Simulation summary

Compound	Space group	Case	Method	Remark	E_form [eV]
trigonal ordered GaTe₀.₇₅Se₀.₂₅	P3m1	point defect Ga_Te (q = 0) (site 2 of 3), 32-atom cell, chemical potentials of the pure elements	vdW-DF	doubtful: it includes the strain energy of another functional's geometry	1.7
HfZr3CN3	R3m	neutral C interstitial, 32-atom cell, from the pure elements	r2SCAN meta-GGA	-	4.4
Ga4AlAs5	Cm	neutral As interstitial, 30-atom cell, from the pure elements	PBE+D3(BJ)	doubtful: it includes the strain energy of another functional's geometry	2.8
1T-TiSe₂	P3̄m1	point defect Hᵢ (q = 0), 27-site supercell, μ_Ti at the Ti-rich limit	PBE+D3(BJ)	-	0.7
monoclinic ordered Sn₀.₅Ge₀.₅P₀.₅As₀.₅	Cm	point defect V_Ge (q = 0), 36-atom cell, chemical potentials of the pure elements	MACE-MPA-0 (machine-learned potential)	-	1.0
monoclinic InGaAlSb₂As	Pm	point defect As_Sb (q = 0) (site 2 of 4), 24-atom cell, chemical potentials of the pure elements	DFT (PBEsol)	-	-0.4
cubic ReO₃	-	point defect V_Re (q = 0), 32-site supercell, μ_Re at the Re-rich limit	PET-OMat-S (machine-learned potential)	-	10.4
tetragonal ordered ZrGe₀.₅Si₀.₅O₄	I4̄	point defect V_O (q = 0) (next to 1 Si), 24-atom cell, chemical potentials of the pure elements	WC	doubtful: it includes the strain energy of another functional's geometry	5.8
tetragonal PdNiGe	P4/nmm	point defect V_Pd (q = 0), 24-atom cell, chemical potentials of the pure elements	DFT-LDA	doubtful: it includes the strain energy of another functional's geometry	1.7
orthorhombic ordered Hf₀.₂₅Ti₀.₇₅O₂	Cmmm	point defect V_Ti (q = 0) (site 1 of 2), 24-atom cell, chemical potentials of the pure elements	DFT (PBEsol)	-	15.4
trigonal K₃Cl₂Br	P3̄m1	point defect V_Br (q = 0), 36-atom cell, chemical potentials of the pure elements	vdW-DF-cx	doubtful: it includes the strain energy of another functional's geometry	5.2
trigonal ordered NbS₀.₅Se₁.₅	P3m1	point defect V_Nb (q = 0) (next to 3 S and 3 Se), 24-atom cell, chemical potentials of the pure elements	r2SCAN+rVV10	doubtful: it includes the strain energy of another functional's geometry	5.0
TiNb2MoN4	P3m1	neutral Mo-on-Nb antisite (site 2 of 2), 32-atom cell, from the pure elements	PET-OMat-S (machine-learned potential)	-	1.0
ScNbB2	Pmc21	neutral Sc vacancy, 32-atom cell, from the pure elements	DFT (PBEsol)	doubtful: it includes the strain energy of another functional's geometry	5.0
half-Heusler HfPdSn	-	point defect V_Sn (q = 0), 24-atom cell, chemical potentials of the pure elements	DFT-LDA	-	4.5
HfZrS3Se	P3m1	neutral S vacancy (site 2 of 3), 24-atom cell, from the pure elements	DFT (PBE)	doubtful: it includes the strain energy of another functional's geometry	4.1